| Compound | Space group | System | Functional | Result |
|---|---|---|---|---|
| 4H-Ag | P63/mmc | - | DFT-LDA | density of states N(E) averaged over approximately E$_{F}$ ± 0.2 eV 0.274 states/eV per atom; ⟨v$_{F}$⟩ 13.51 10⁵ m/s |
| GaGe$_{2}$SbTe$_{5}$ | P3m1 | neutral v$_{\mathrm{Te}}$ center (next to 6 Ge), periodic cell with 36 atoms | vdW-DF-cx | density of states N(E) averaged over approximately E$_{F}$ ± 0.4 eV 0.318 states/eV per atom |
| Cd$_{2}$HgSeTe$_{2}$(010) slab | Imm2 | film 9.2 angstroms in thickness | PBEsol+D3(BJ) | electron affinity χ 4.4 eV |
| ordered PdGe$_{0.5}$Si$_{0.5}$ | Pmc2$_{1}$ | - | DFT (PBE) | volume per atom 16 Å³/atom |